Computed values

[MS-PBEl] RuHf2Ge2 [P4/mbm], (100) facet, slab thickness = 6.4 Å: DOS near E_F (about ±0.2 eV) = 0.655 states/eV per atom
[DFT-LDA] AlAg7 [I4/mmm], (100) facet, slab thickness = 8.1 Å: DOS near E_F (about ±0.2 eV) = 0.353 states/eV per atom
[N12] Ag2Zn8Ga [C2/m], (100) surface, 20.1 Å film (remark: doubtful): DOS near E_F (about ±0.2 eV) = 0.286 states/eV per atom
[r2SCAN meta-GGA] Mn3Zr3Ge2Si, (10-10) surface slab, film thickness ~11 Å, plane indexed on the ordered lattice, Pb replacing the outermost Ge atoms: DOS near E_F (about ±0.2 eV) = 0.585 states/eV per atom, spin polarisation near the Fermi level = -10.98 %, maximum site-projected spin moment = 3.208 Bohr magnetons